Computed values

* Fe2PdNiB2 (Cm), +2.25% shear strain between [100] and [010]: GGA-PBEsol average nearest-neighbor distance 2.102 Å, minimum first-shell distance around Ni 2.063 Å, d_max from Ni to its first coordination shell 2.135 Å
* InGa2AlSe6 (#146), +2.4% biaxial (0001) strain at constant perpendicular cell length: GGA-PBEsol average nearest-neighbor distance 2.599 Å, minimum first-shell distance around Se 2.577 Å, d_max from Se to its first coordination shell 2.827 Å